rhombohedral Hf2Mn3Ru (space group R-3m, No. 166) by GAM (remark: doubtful: it includes the strain energy of another functional's geometry) → formation energy -0.10 eV per atom
HfGeS4 (space group I41/a) by vdW-DF-C09 (remark: doubtful: it includes the strain energy of another functional's geometry) → formation energy -1.00 eV per atom
tetragonal BiSc4Se3 (space group I4/mmm, No. 139) by AM05 → formation energy -1.39 eV per atom
LiO2Cl (space group Cmcm) by RPA@r2SCAN (remark: doubtful: it includes the strain energy of another functional's geometry) → formation energy -0.73 eV per atom
tetragonal Cr3Ga4Mn (space group P4/mmm, No. 123) by PBEsol → formation energy 0.07 eV per atom
orthorhombic PbSnTe2 (space group Pmmm, No. 47) by HSE06 → formation energy -0.37 eV per atom
tetragonal Ga4PtSr2Zn3 (space group P-4m2, No. 115) by r2SCAN+SOC → formation energy -0.50 eV per atom
TiCoPtAl (space group Pmma) by HSE06 (remark: doubtful: it includes the strain energy of another functional's geometry) → formation energy -0.57 eV per atom
Pb2Zn3S4Se (space group R3m) by PBEsol → formation energy -0.55 eV per atom
trigonal IrO6PtRa (space group P-31m, No. 162) by PBEsol → formation energy -1.22 eV per atom
tetragonal Mo5Ti3 (space group P4/mmm, No. 123) by PET-OMAD-S (machine-learned potential) → formation energy -0.14 eV per atom
orthorhombic Cl3OP (space group Pmn21, No. 31) by r2SCAN+D3(BJ) → formation energy -1.25 eV per atom [expt.: Cl3OP (phase not stated): formation enthalpy -1.3035 eV/atom (298 K)]
tetragonal Pd5ReSi (space group P4/mmm, No. 123) by vdW-DF-C09 (remark: doubtful: it includes the strain energy of another functional's geometry) → formation energy -0.09 eV per atom
orthorhombic SeTi (space group Pnma, No. 62) by AM05 (remark: doubtful: it includes the strain energy of another functional's geometry) → formation energy -1.17 eV per atom [expt.: SeTi (phase not stated): formation enthalpy -222 kJ/mol (298.15 K, provisional value, uncertainty 42 kJ/mol, phase homogeneity range uncertain, calorimetry)]
monoclinic Ba2O12Pd2SeTe (space group C2, No. 5) by r2SCAN+rVV10 → formation energy -1.45 eV per atom
tetragonal H4Rb2Zn (space group I4/mmm, No. 139) by HSE06 (remark: doubtful: it includes the strain energy of another functional's geometry) → formation energy -0.10 eV per atom
hexagonal GaNiPtSc (space group P63mc, No. 186) by HSE06 (remark: doubtful: it includes the strain energy of another functional's geometry) → formation energy -0.93 eV per atom
orthorhombic ClScSe (space group Pmmn, No. 59) by MACE-MPA-0+D3(BJ) (machine-learned potential) → formation energy -2.00 eV per atom
rhombohedral Al4MnRh2 (space group R-3m, No. 166) by LDA (remark: doubtful: it includes the strain energy of another functional's geometry) → formation energy -0.68 eV per atom
monoclinic Cl6CsTa (space group C2/m, No. 12) by LDA (remark: doubtful: it includes the strain energy of another functional's geometry) → formation energy -1.74 eV per atom [expt.: Cl6CsTa (phase not stated): formation enthalpy -1410 kJ/mol, or -1.8267 eV/atom (single crystal, 298 K)]
orthorhombic HfNb4Ta3 (space group Cmmm, No. 65) by SCAN (remark: doubtful: it includes the strain energy of another functional's geometry) → formation energy 0.03 eV per atom
trigonal HgPb7Se7Te (space group P3m1, No. 156) by PET-OMat-S (machine-learned potential) → formation energy -0.40 eV per atom
Pt2NiPdGe2 (space group P-4m2) by MACE-MPA-0 (machine-learned potential) → formation energy -0.36 eV per atom
tetragonal Al8Ni3Rh3Ru2 (space group P4/mmm, No. 123), ordered P4/mmm structure with 83% unlike-atom pairs by PBEsol → formation energy -0.82 eV per atom
tetragonal Cs2F5KOSn (space group I4mm, No. 107) by MS2 (remark: doubtful: it includes the strain energy of another functional's geometry) → formation energy -2.53 eV per atom
monoclinic AuCu3Sn4 (space group C2/m, No. 12) by LDA (remark: doubtful: it includes the strain energy of another functional's geometry) → formation energy -0.01 eV per atom
monoclinic Bi4Se3 (space group C2/m, No. 12) by HSE06 → formation energy -0.26 eV per atom
tetragonal Cs2F6RbRu (space group I4/m, No. 87) by r2SCAN (remark: doubtful: it includes the strain energy of another functional's geometry) → formation energy -2.62 eV per atom
tetragonal ordered Cs0.5K0.5TlSe2 (space group I422, No. 97), ordered I422 structure with 33% unlike-atom pairs by r2SCAN → formation energy -0.80 eV per atom
hexagonal AsCaCu (space group P63/mmc, No. 194) by PBEsol → formation energy -0.83 eV per atom
cubic CoCuRhTa (space group F-43m, No. 216) by HSE06 → formation energy -0.19 eV per atom
CaAl2Sb2 (space group R-3m) by r2SCAN → formation energy -0.53 eV per atom